Fe$_3$Co$_4$Ni$_5$ in No. 25
functional: DFT-PBEsol
volume: 10.6 Å³/atom